We ran r²SCAN+rVV10 on Li2(OH)Cl (space group P4mm) and found that its ρ is 1.96 g/cc, its decomposition energy ΔEd (compound minus competing phases) is 6 meV atom⁻¹ and its energy of cohesion is 3.80 eV per atom.